DFT results

TiZr$_{2}$N$_{3}$ in P$\bar{3}$m1 was studied in WC, where its mean density of states in a window of roughly ±0.4 eV centred on E$_{F}$ equals 0.348 states/eV per atom.